Task: estimate the DFT-PBE result for Al2BiScO6 [No. 146] (biaxially strained by +1% in the (0001) plane).
Answer: mean electron mass 0.64 electron masses

Q: What does DFT-PBE give for SiGe [No. 11] (biaxially strained by +2.4% in the (001) plane) (remark: doubtful: the gap is so narrow that the bands may be inverted)?
A: The mean electron mass is 0.13 electron masses.

Q: What does rev-vdW-DF2 give for InB5N6 [Cm]?
A: The mean electron mass is 0.63 electron masses.

Q: What does RPBE give for zinc-blende indium monophosphide (biaxially strained by -1.2% in the (001) plane)?
A: The mean electron mass is 0.06 electron masses.
When unstrained InP (zincblende, F-43m) is measured, the electron mass is 0.077 m_e (300 K).

Task: estimate the DFT-PBE result for Ta2ScLaO8 [No. 3] (remark: doubtful).
Answer: mean electron mass 2.38 electron masses

Q: What does DFT-PBE give for ZrHfSrPbO6 [No. 216]?
A: The mean electron mass is 0.38 electron masses.

Task: estimate the GLLB-SC result for Ga2AlN3 [P3m1] (at 9 GPa).
Answer: mean electron mass 0.27 electron masses

Task: estimate the DFT-PBEsol result for Ti2ZrBa3O9 [No. 35] (+1.6% biaxial strain parallel to (100), zero out-of-plane strain).
Answer: mean electron mass 0.64 electron masses

Q: What does DFT-PBEsol give for BaLaBiI8 [C2]?
A: The mean electron mass is 0.49 electron masses.

Task: estimate the GLLB-SC result for Ga3InO6 [No. 8] (under uniaxial strain of -1% in the [100] direction).
Answer: mean electron mass 0.27 electron masses

Task: estimate the DFT (LDA) result for GeC3O8 [No. 5] (biaxially strained by +3% in the (001) plane).
Answer: mean electron mass 0.90 electron masses

Task: estimate the DFT-PBE result for Ge3Sn3N8 [P-6].
Answer: mean electron mass 0.15 electron masses

Q: What does DFT-PBEsol give for CuAu-I InAlAs2 (under uniaxial strain of +0.8% in the [110] direction)?
A: The mean electron mass is 0.05 electron masses.

Q: What does LDA (VWN) give for gallium orthovanadate (GaVO4) [No. 65]?
A: The mean electron mass is 0.67 electron masses.

Q: What does DFT-r2SCAN give for Pb2STe [No. 25] (biaxially strained by +1.5% in the (100) plane)?
A: The mean electron mass is 0.23 electron masses.

Q: What does DFT-PBEsol give for Rb3NbO8 [I-42m] (on the lattice of K3NbO8)?
A: The mean electron mass is 1.84 electron masses.